First-principles data

Q: What does TASK give for ferroelectric LiTaO3 (space group R3c) (+2% uniaxial strain along [1-100]) (remark: doubtful)?
A: The orientationally averaged effective hole mass (harmonic average) is 2.309 m0.

Q: What does TASK give for BaPtP₆ (space group C2/m)?
A: The orientationally averaged effective hole mass (harmonic average) is 0.265 m0.

Q: What does r²SCAN+D3(BJ) give for C4H4BI3N2 (space group P-1) (remark: doubtful)?
A: The orientationally averaged effective hole mass (harmonic average) is 1.631 m0.

Q: What does GGA-PBEsol give for Be2SSe (space group I-42d) (-3% biaxial strain in the (100) plane, other dimensions held)?
A: The orientationally averaged effective hole mass (harmonic average) is 0.406 m0, the energy difference ΔE with respect to the unstrained lattice is 20.07 meV atom⁻¹ and the average in-plane normal stress (+ tensile, − compressive) is -6.995 GPa.

Q: What does TASK give for C₂H₂Cl₄ (space group P2₁/c) (remark: doubtful)?
A: The orientationally averaged effective hole mass (harmonic average) is 3.131 m0.

Task: estimate the rVV10 result for CH₃N₃O₂Se (space group P1̄) ((010) plane strained biaxially by -0.8%) (remark: doubtful).
Answer: orientationally averaged effective hole mass (harmonic average) 3.728 m0

Task: estimate the PBEsol+D3(BJ) result for SrGeF (space group R-3m).
Answer: orientationally averaged effective hole mass (harmonic average) 0.986 m0

Q: What does rVV10 give for C₆H₁₂Se₂ (space group P1̄) (remark: doubtful)?
A: The orientationally averaged effective hole mass (harmonic average) is 3.704 m0.

Q: What does LDA give for Cd₃HgZn₃S₇ (space group R3m)?
A: The orientationally averaged effective hole mass (harmonic average) is 0.366 m0.

Q: What does GGA-PBEsol give for RbK4AuAs2 (space group R-3m) (remark: doubtful)?
A: The orientationally averaged effective hole mass (harmonic average) is 0.821 m0.

Task: estimate the LDA result for C₆H₆GaIO₂ (space group P1̄) (remark: doubtful).
Answer: orientationally averaged effective hole mass (harmonic average) 3.009 m0

Task: estimate the r²SCAN-L result for Na₂YLaTe₄ (space group P2/m).
Answer: orientationally averaged effective hole mass (harmonic average) 0.477 m0

Task: estimate the LDA result for cubic KTaO₃ (remark: doubtful).
Answer: orientationally averaged effective hole mass (harmonic average) 1.396 m0

Q: What does mBJ give for Cs₆BiSbSe₆ (space group R3m) (remark: doubtful)?
A: The orientationally averaged effective hole mass (harmonic average) is 3.127 m0.

Task: estimate the AM05 result for Ba₂SrCl₆ (space group P6̄2m).
Answer: orientationally averaged effective hole mass (harmonic average) 1.239 m0

Q: What does r²SCAN give for ZrGeO₄ (space group P4/nbm) ((001) plane strained biaxially by +1%) (remark: doubtful)?
A: The orientationally averaged effective hole mass (harmonic average) is 2.204 m0.

Task: estimate the MS2 result for Cu2ZnSiS2Se2 (space group Fmm2) (at 12 GPa).
Answer: orientationally averaged effective hole mass (harmonic average) 0.481 m0

Task: estimate the GGA-PBEsol result for Cs₄Pb₄I₃Cl₉ (space group Pm) (remark: doubtful).
Answer: orientationally averaged effective hole mass (harmonic average) 1.657 m0

Task: estimate the SCAN result for InGaAlAs₃ (space group P3m1).
Answer: orientationally averaged effective hole mass (harmonic average) 0.109 m0

Q: What does GGA-PBEsol give for CuAl₃P₂Se₂ (space group P4̄m2)?
A: The orientationally averaged effective hole mass (harmonic average) is 0.511 m0, the G_VRH is 35.49 GPa, the VRH Young's modulus is 92.61 GPa, the elastic stiffness c11 is 136.6 GPa and the elastic stiffness c12 is 38.16 GPa.

Task: estimate the LDA result for LiH₃NI (space group P2₁) (remark: doubtful).
Answer: orientationally averaged effective hole mass (harmonic average) 1.026 m0

Q: What does vdW-DF2 give for KNbO3 (space group P4mm) (+5.4% shear strain between [110] and [001]) (remark: doubtful)?
A: The orientationally averaged effective hole mass (harmonic average) is 1.651 m0.

Q: What does r²SCAN+D3(BJ) give for BeCdGeO4 (space group I-4)?
A: The orientationally averaged effective hole mass (harmonic average) is 1.863 m0.

Task: estimate the HSE06+D3 result for C4Br4S3 (space group P-1) (remark: doubtful).
Answer: orientationally averaged effective hole mass (harmonic average) 3.313 m0

Q: What does LDA give for CaIn₂GeCl₆ (space group R3)?
A: The orientationally averaged effective hole mass (harmonic average) is 1.780 m0.

Task: estimate the BLYP result for CsKInBi (space group R3m) (at 1 GPa).
Answer: orientationally averaged effective hole mass (harmonic average) 0.672 m0

Task: estimate the mBEEF result for Y₄GaScN₆ (space group C2/m).
Answer: orientationally averaged effective hole mass (harmonic average) 0.458 m0

Q: What does GGA-PBEsol give for TlMgSbBr₆ (space group P312)?
A: The orientationally averaged effective hole mass (harmonic average) is 1.679 m0.

Task: estimate the rVV10 result for C₂H₁₂F₆N₆Ti (space group C2/m) (remark: doubtful).
Answer: orientationally averaged effective hole mass (harmonic average) 2.285 m0

Q: What does GGA-PBEsol give for Ge₆SiO₈ (space group F4̄3m) (remark: doubtful)?
A: The orientationally averaged effective hole mass (harmonic average) is 3.876 m0.

Task: estimate the rev-vdW-DF2 result for SrGaSiH (space group P3m1) ((101̄0) plane strained biaxially by -1.2%) (remark: doubtful).
Answer: orientationally averaged effective hole mass (harmonic average) 0.546 m0

Q: What does LMBJ give for β-SnS ((010) plane strained biaxially by -1%)?
A: The orientationally averaged effective hole mass (harmonic average) is 0.157 m0.
In the lab, unstrained SnS (orthorhombic, Pnma) shows a hole mass of 0.95 m_e (density-of-states).